quartz (O₂Si) [P3₂21], (Ge_Si–F_O) defect complex, charge +1 by DFT (r2SCAN) → ⟨q_Bader⟩ over 3 O atoms at 2.1 Å from the defect centre -1.40 e, Bader charge of one Si atom 2.5 Å from the defect center 3.26 e, Bader charge of one O atom 3.0 Å from the defect center -1.62 e, Bader charge of one Si atom 3.3 Å from the defect center 3.26 e, Bader charge of one O atom 3.3 Å from the defect center -1.62 e, ⟨q_Bader⟩ over 2 O atoms at 3.4 Å from the defect centre -1.63 e